DFT results

We ran r2SCAN+D3(BJ)-ATM on platinum at the indium position in wolframite-type InTaO4 (25% Pt doping) and found that its net spin moment of the cell is 1 μB and its largest spin moment on one atom is 0.572 μB.